DFT results

free-standing ZrO2 slab (parent phase: tetragonal P42/nmc, orientation: (112), cation layers: 8), top and bottom surfaces each with 1 H2O added per 37 Å², Miller indices of the 3.6 × 3.6 × 5.2 Å cell; r2SCAN on r2SCAN+rVV10 geometries (remark: not checked against measurements; it may have no barrier to the lower form; only metastable); energy relative to the bulk monoclinic (P21/c) phase and free H2O at 0 K 281.1 meV per cation
unsupported 6-cation-layer (010) slab cleaved from ferroelectric o-Hf0.5Zr0.5O2 (Pca21), polarization along the c axis, alternating Hf/Zr layers, coverage of 3 H2O per 27 Å² on each surface; r2SCAN on r2SCAN+rVV10 geometries (remark: not checked against measurements); energy relative to the bulk monoclinic (P21/c) phase and free H2O at 0 K -69.7 meV per cation; energy of the crystal that it was cut from relative to the bulk monoclinic (P21/c) phase 54.6 meV per cation
m-HfO2 (010) slab in vacuum (P21/c, 6 cation layers), with 4 adsorbed H2O per face in a 26 Å² surface unit cell; PBEsol on r2SCAN+rVV10 geometries (remark: not checked against measurements); energy relative to the bulk monoclinic (P21/c) phase and free H2O at 0 K -313.1 meV per cation